Calculated properties

According to ΔSCF with r²SCAN, hBN with C on B(0,-1) B(1,1) N(-1,-2) N(0,0) and O on N(-1,0) and Be on B(-1,0) has a triplet above the ground state of 2.81 eV.